1. diamond cubic Si, Si–Ge complex (Si_i–Ge_Si), charge +1, spin 1/2, about Cs symmetry, nucleus: Si with 4 Si at 2.35 to 2.46 Å and 1 Ge at 2.43 Å, 2.42 Å from the atom with the most spin: PBEsol on HSE06 geometries (remark: this charge is never the stable one) Voronoi atomic spin population ρ 0.033 electrons